Calculated properties

## (0001)-oriented Co3Fe2 surface (R-3m, No. 166), film 4.0 angstroms in thickness
DFT (PBEsol) results
mean distance to the nearest neighbour: 2.279 Å
distance between the film's outermost nuclei: 2.951 Å
shortest distance between two atoms: 2.249 Å

## (11-20)-oriented ZnCaOS surface (P63mc, No. 186), film 5.6 angstroms in thickness
HSE06 hybrid DFT results
mean distance to the nearest neighbour: 2.047 Å
distance between the film's outermost nuclei: 4.031 Å
shortest distance between two atoms: 1.830 Å